{"compound": "ordered AlP0.5As0.5", "space_group": "#8", "method": "DFT-PBEsol", "energy per atom referenced to the Cc structure [meV atom⁻¹]": 0.61}
{"compound": "Au2GeS3", "space_group": "#44", "method": "DFT (LDA)", "remark": "doubtful: it includes the strain energy of another functional's geometry", "energy per atom referenced to the Cc structure [meV atom⁻¹]": 11.73}
{"compound": "stishovite (silica)", "space_group": "#136", "method": "WC", "remark": "doubtful: it includes the strain energy of another functional's geometry", "energy per atom referenced to the Cc structure [meV atom⁻¹]": 56.86}
{"compound": "SnSSe", "space_group": "I212121", "method": "LDA (VWN)", "remark": "doubtful: it includes the strain energy of another functional's geometry", "energy per atom referenced to the Cc structure [meV atom⁻¹]": 0.95}